At the r2SCAN meta-GGA level, the 12 In atoms in a-In–Ga–Zn–O with cation ratio In:Ga:Zn = 1:4:1 (defect-free quenched configuration #8) (remark: not checked against measurements; a learned potential made the glass) shows an initial-state In 1s core-electron binding energy (CEBE) relative to the mean of all In atoms, averaged across the 3 with bonds to 5 O of -0.12 eV and an initial-state In 1s core-electron binding energy (CEBE) relative to the mean of all In atoms, averaged across the 7 with bonds to 6 O of -0.07 eV.